With ωB97M-V/SMD//B3LYP-D4, we obtain for the intermediate in the aqueous cleavage of the Si-O bond of Si(OSiH3)2F-OSiH3 (a cluster model of SiO2) by water (helped by HF) (3 further explicit waters, etchant at 1 mol/L, associative path; at this point: adduct) a Si-O Wiberg bond order (bond to the leaving group) of 0.66, an intrinsic atomic orbital partial charge on the central silicon atom of 1.91 e and a leaving O atom charge (IAO) of -1.00 e.
Calculations on α-cristobalite SiO$_{2}$(101) (4.9 single silanols per nm²) with adsorbed ReF$_{6}$ (molecular adsorption, coverage 0.61 nm⁻²) with HSE06-D3//r2SCAN+rVV10 (remark: the same calculation in r2SCAN+rVV10 missed its lab check) yield a binding energy to the surface (negative if bound) of -0.36 eV.
Calculations on a C atom (bonded to 3 H and Ga; C-Ga 1.97 Å; one of 2 alike) of intact adsorbed GaMe3 on Ru(0001), with a quarter layer of O in hcp hollows (2×2) (coverage 0.99 per nm²) with r2SCAN on r2SCAN+rVV10 geometries (remark: at best metastable, as a reacted form is lower) yield an atoms-in-molecules (AIM) charge on C in the ground state of -0.39 e, an atoms-in-molecules (AIM) charge on C with the core vacancy present and its charge counted of -1.22 e and a Bader electrons gained by the adsorbate upon core-hole creation (overestimates the charge transfer) of 0.29.
Calculations on the gas-phase reaction Sr(NEt2)2 → Sr(NEt2) + NEt2 with r2SCAN-D4//PBE0-D3(BJ) (remark: not checked against measurements) yield a DH_298 (bond dissociation enthalpy) of 245.4 kJ/mol.
Calculations on the aqueous conversion of [WO2(C2O4)(OH)2]²⁻ (distorted octahedral, singlet, ligand bound by 2 carboxyl O) to [WO3(C2O4)]²⁻ (trigonal bipyramidal, singlet, ligand bound by 2 carboxyl O) (balanced by liquid water; ligand, in any protonation state: oxalate) with r2SCAN-D4/SMD//B3LYP-D4 with no outer waters (remark: not checked against measurements) yield a standard Gibbs energy change (ΔG°, 25 °C) of 13.1 kJ/mol.
With r2SCAN with semicore states, we obtain for the 105 O atoms in a-In–Ga–Zn–O with cation ratio In:Ga:Zn = 10:1:1 (pristine structure from quench run 2) (remark: such values missed their lab check; a learned potential made the glass) a mean absolute C_Q(¹⁷O) (all sites) of 3.07 MHz, a mean absolute ¹⁷O quadrupolar coupling constant C_Q over the 36 sites coordinated by 3 metal atoms of 4.57 MHz and a mean absolute ¹⁷O quadrupolar coupling constant C_Q over the 69 sites coordinated by 4 metal atoms of 2.28 MHz.
Calculations on Al migration by the vacancy mechanism in MgO (Fm-3m) (path: the lowest for long-range travel, on Mg's site, paired with a vacancy of Mg, charge -1) with r²SCAN (remark: a rival form or path lies close; not checked against measurements) yield a ΔV$_{m}$ (> 0 if the migration barrier rises under compression) of 6.3 Å3, a strain derivative of the migration barrier for biaxial strain in the (001) plane (tensile positive), minimum over orientations of -105 meV/%, a maximum ∂E$_{m}$/∂ε$_{biax}$ over orientations, (001) plane, tensile strain positive of -84 meV/%, a (∂E$_{m}$/∂ε)_min over orientations, uniaxial stress along [110], tension positive of -106 meV/% and an upper limit over orientations of the slope of hopping barrier versus tensile strain, uniaxial loading along [110] of 7 meV/%.
With PBE0-D3(BJ)//ωB97X-D3(BJ), we obtain for the gas-phase dissociative electron attachment e⁻ + MgF(OH) → Mg(OH) + F⁻ (remark: not checked against measurements) a thermochemical reaction threshold ΔE(0 K) of 2.56 eV.
With LAK on r2SCAN geometries, we obtain for an O atom (bonded to 3 Ga; 3.30 Å from the defect) at interstitial H (charge -1; as H on metal; nearest metals Ga at 1.5 Å, Ga at 2.9 Å, Ga at 2.9 Å, Ga at 3.0 Å and Ga at 3.0 Å) in amorphous form of Ga$_{2}$O$_{3}$ (remark: such values missed their lab check; a learned potential made the glass; usually not the lowest form at this charge; includes a lasting rearrangement of the glass) an oxygen-17 quadrupolar coupling C_Q of 4.75 MHz.
Calculations on WSi$_{2}$(s) formation via W(C$_{6}$H$_{6}$)$_{2}$(g) + 2 SiH$_{3}$CH$_{3}$(g) → WSi$_{2}$(s) + 7 C$_{2}$H$_{2}$(g) + 5 H$_{2}$(g) with r2SCAN+rVV10//rev-vdW-DF2 (remark: this method missed its lab check, putting depositions too far uphill) yield a ΔE$_{rxn}$ (electronic) of 15.35 eV, a reaction free energy at 200 °C with each gas at 1 bar of 7.98 eV, a reaction free energy at 300 °C with each gas at 1 bar of 6.66 eV and a reaction free energy at 400 °C with each gas at 1 bar of 5.32 eV.
With r2SCAN-D4//ωB97X-D3(BJ), we obtain for the silylation channel of the gas-phase Nb(CH$_{3}$O)$_{5}$ + SiH$_{4}$ reaction leading to Nb(CH$_{3}$O)$_{4}$(SiH$_{3}$) + CH$_{3}$OH (remark: not checked against measurements; the saddle lies below the separated products) a H(TS) − H(separated reactants) at 298 K on the singlet (S = 0) surface of 113.5 kJ/mol.
Calculations on the gas-phase reaction Al(CH3CH(CH2)CH3)2Br → Al(CH3CH(CH2)CH3)(CH3)Br + CH3CHCH2 with r2SCAN-D4//PBE0-D3(BJ) (remark: not checked against measurements) yield a reaction enthalpy at 298 K of 79.2 kJ/mol.
Calculations on the gas-phase reaction SiMe(OMe)3 + HF → SiF(OMe)3 + CH4 with transition-state theory on CCSD(T)//PBE0-D3(BJ) (remark: not checked against measurements; the barrier from the reactants' complex may be much higher) yield a common logarithm of the pseudo-unimolecular rate constant in s⁻¹ at 200 °C with the co-reactant at 100 Pa of -14.3, a common logarithm of the pseudo-unimolecular rate constant in s⁻¹ at 300 °C with the co-reactant at 100 Pa of -11.4 and a common logarithm of the pseudo-unimolecular rate constant in s⁻¹ at 400 °C with the co-reactant at 100 Pa of -9.4.
Calculations on an O atom (bonded to 2 In and 1 Zn at 1.97 to 2.06 Å) in reduced-density amorphous InGaZnO$_{4}$ (ρ = 5.24 g cm⁻³) (pristine structure from quench run 2) with HSE06 on r2SCAN geometries (remark: such values missed their lab check; a learned potential made the glass) yield an oxygen-17 quadrupolar coupling C_Q of 5.30 MHz.
With ωB97M-V/SMD//B3LYP-D4, we obtain for the reaction in water with HF and Sn(OH)$_{2}$(CH$_{3}$)(OSn(OH)$_{3}$) as reactants and Sn(OH)$_{3}$(CH$_{3}$) and SnF(OH)$_{3}$ as products (un-ionized molecules at 1 M in pure water, without explicit solvation) (remark: checked against only a few measurements; the continuum hydrates HF too weakly) a reaction free energy at 25 °C of -31.3 kJ/mol and an E$_{el}$(products) − E$_{el}$(reactants) of -9.3 kJ/mol.
With HSE06, we obtain for interstitial He in diamond-cubic Ge (Fd-3m) (in the lowest form on its migration path) (remark: the same calculation in r2SCAN missed its lab check) a relaxation volume of the defect with charge 0 of 4.5 Å3.
With r²SCAN, we obtain for O at the Σ3 (111)[1-10] symmetric tilt grain boundary in fcc Cu (most stable site, one solute atom per 0.66 nm²) a distance from the O solute to the nearest Cu atom of 1.95 Å, a Bader charge of the O solute of -1.16 e and an atomic volume of the O solute (Voronoi) of 7.6 Å3.
Calculations on Dy-substituted wurtzite GaN (8.33% cation-site substitution) (zero pressure, one Ga$_{44}$Dy$_{4}$N$_{48}$ SQS) with r2SCAN+rVV10 yield a mean Born effective charge of gallium at right angles to the c axis of 2.66 e, a mean Z*$_{33}$ of Ga (3 ∥ c) of 2.78 e, a mean Born effective charge of dysprosium at right angles to the c axis of 3.08 e, a mean Z*$_{33}$ of Dy (3 ∥ c) of 3.39 e, a mean Born effective charge of nitrogen at right angles to the c axis of -2.69 e and a mean Z*$_{33}$ of N (3 ∥ c) of -2.83 e.
Calculations on W_Mo in MoSi$_{2}$(112) (tetragonal, Si-terminated, site depth 1.1 Å) with rev-vdW-DF2 yield a W z-coordinate relative to the top atoms of the clean slab (positive towards vacuum) of -1.15 Å, an off-center displacement of W of 0.00 Å, a nearest-neighbor W–Si distance of 2.51 Å, an atoms-in-molecules (AIM) charge of tungsten of 0.08 e and a maximum host-atom displacement of 0.05 Å.
With optB88-vdW//rev-vdW-DF2, we obtain for CO/Rh(111) (surface cell area 1.01 nm²) an adsorption energy per adsorbate averaged over the adlayer, 1.0 per square nanometre, negative if bound of -2.00 eV, an adsorption energy per adsorbate averaged over the adlayer, 4.0 per square nanometre, negative if bound of -1.97 eV, an adsorption energy per adsorbate averaged over the adlayer, 6.0 per square nanometre, negative if bound of -1.95 eV, an adsorption energy per adsorbate averaged over the adlayer, 7.9 per square nanometre, negative if bound of -1.93 eV, an adsorption energy per adsorbate averaged over the adlayer, 9.9 per square nanometre, negative if bound of -1.86 eV and an adsorption energy per adsorbate averaged over the adlayer, 11.9 per square nanometre, negative if bound of -1.81 eV.
With r2SCAN+rVV10 on rev-vdW-DF2 geometries, we obtain for an ordered monolayer of the thiol C4H10S (R-SH → RS* + ½ H2, R = butyl) on Ag(111) (clean surface) (5.56 × 10¹⁴ molecules/cm², 2 per cell) (remark: not checked against measurements) a work function of the unfunctionalized surface of 4.53 eV.
Calculations on La-substituted wurtzite Al$_{0.75}$Sc$_{0.25}$N (8.33% cation-site substitution) ((0001)-oriented film at +2% biaxial strain, single Al$_{32}$Sc$_{12}$La$_{4}$N$_{48}$ special quasirandom structure, lowest unconstrained polarization-switching path found for 48 formula units) with HSE06 on r2SCAN+rVV10 geometries (remark: not checked against measurements) yield an energy barrier for polarization reversal of 47.6 meV per formula unit.
With HSE06 on r2SCAN+rVV10 geometries, we obtain for a free-standing (0001) film of 4 cation layers cut from hexagonal (P-3m1) La2O3 (pristine surface, indexed using lattice parameters 3.9, 3.9 and 6.1 Å) (remark: not checked against measurements) a surface energy (mean of both faces) of 0.72 J/m², an energy relative to the bulk hexagonal (P-3m1) phase of 302.1 meV per cation and an absolute vacuum-level difference between the two surfaces of 0.00 eV.
Calculations on the reaction MoOCl4 → MoCl4* + O* at a full inhibitor layer of aniline (bound by aniline → C6H6N* + ½ H2; 2.6 per nm²) on bare (110) face of molybdenum (1.54 nm² supercell) with optB88-vdW//r2SCAN+rVV10 (remark: not checked against measurements; from a constrained structure, not a true saddle) yield a saddle-point energy relative to the isolated reactants of -0.78 eV and an increase in TS energy caused by the inhibitor, relative to the uninhibited surface, each at its best site of 4.81 eV.
With rev-vdW-DF2, we obtain for adsorbed AlH$_{2}$(N(CH$_{3}$)$_{2}$) on Al$_{3}$Sc(111) with Al/Sc termination a change in zero-point energy upon adsorption of 0.05 eV, a net atoms-in-molecules (AIM) charge of the adsorbate of -0.55 e, an adsorption-induced work function change at a coverage of one adsorbate per 1.16 nm² of -0.26 eV and a largest harmonic frequency of the adsorbed species of 2992 cm-1.
Calculations on F on O's site next to a vacancy of N in Si2N2O (Cmc21) (charge +1, spin 1/2, about C1 symmetry, nucleus: Si with 1 O at 1.61 Å and 2 N at 1.70 to 1.73 Å, with the most spin) with HSE06 (remark: this charge is never the stable one) yield a Voronoi spin population of the atom of 0.247 electrons, a s-orbital spin population in the atom's PAW sphere of 0.039 electrons, a p contribution to the site's PAW-sphere spin magnetisation of 0.082 electrons and a d contribution to the site's PAW-sphere spin magnetisation of 0.012 electrons.
Calculations on Bi on Zr's site in ZrO2 (P42/nmc) with G0W0@r2SCAN + r2SCAN relaxation energies (remark: spin-orbit coupling matters here, and is left out; the host's gap may be too narrow; not converged with the cell's size; not checked against measurements) yield a (+1/-1) charge transition level above the VBM of 2.09 eV.
With r²SCAN, we obtain for an In atom (with a share of the trapped electrons; neighbours O at 2.16, 2.18, 2.24 and 2.43 Å; nearest metal Zn at 2.60 Å; 5.08 Å from the defect) at interstitial H (charge -1; as a hydroxyl; nearest metals Zn at 2.4 Å, Ga at 2.4 Å, Zn at 2.6 Å, Ga at 2.9 Å and Zn at 3.2 Å) in amorphous In-Ga-Zn oxide (In:Ga:Zn = 1:3:6) (remark: not checked against measurements; a learned potential made the glass; it may ionize in a larger cell; metals trap two of the electrons, and in HSE06 such forms are almost never as stable as charge +1; without the cell's charged background, about 0.2 eV higher per unit of positive charge; with the core hole its sign may differ) an In 1s BE shift (initial state only) vs. mean In BE of the defect-free film of -0.08 eV and an initial-state In 1s core-level binding energy shift relative to the same atom in the defect-free structure of 0.10 eV.
Calculations on gaseous BiCl3 (name: bismuth trichloride) with CCSD(T)//ωB97X-D3(BJ) (remark: not checked against measurements) yield an IE_v of 10.82 eV, an AIE of 10.56 eV, an electron affinity at the fixed neutral geometry of 1.31 eV, an adiabatic electron affinity (AEA) of 2.28 eV and a vertical detachment energy (VDE) of the anion of 3.81 eV.
With PBEsol on rescaled r2SCAN geometries, we obtain for a free-standing (110) nanofilm (thickness 0.46 nm) of TiSi$_{2}$ (Cmcm) (8 atomic planes thick, silicon outermost on each side, initially 0.40 Å from the silicon plane beneath, conduction along [1$\bar{1}$0] at 300 K) (remark: not checked against measurements) a G$_{ball}$/W (ΔE$_{F}$ = -0.2 eV) of 1.80 G₀/nm, a G$_{ball}$/W (ΔE$_{F}$ = -0.1 eV) of 3.10 G₀/nm, a G$_{ball}$/W (ΔE$_{F}$ = +0.1 eV) of 3.82 G₀/nm and a G$_{ball}$/W (ΔE$_{F}$ = +0.2 eV) of 2.97 G₀/nm.
Calculations on dichlorobis(cyclopentadienyl)hafnium adsorbed on a full inhibitor layer of acetic acid (bound by AcOH → C2H3O2* + ½ H2; 7.4 per nm²), less one molecule per cell, on bare (110) face of tungsten (1.48 nm² supercell) with r2SCAN+rVV10 (remark: not checked against measurements) yield a molecular adsorption energy (negative if bound) of -0.44 eV.
With ωB97M-V//ωB97X-D3(BJ), we obtain for the silylation channel of the gas-phase SiH$_{2}$Cl$_{2}$ + SiH$_{4}$ reaction leading to SiH$_{3}$SiHCl$_{2}$ + H$_{2}$ an Eckart tunnelling correction κ for the highest-energy TS at 100 °C of 4.9, an Eckart tunnelling correction κ for the highest-energy TS at 200 °C of 2.4, an Eckart tunnelling correction κ for the highest-energy TS at 300 °C of 1.7 and an Eckart tunnelling correction κ for the highest-energy TS at 400 °C of 1.5.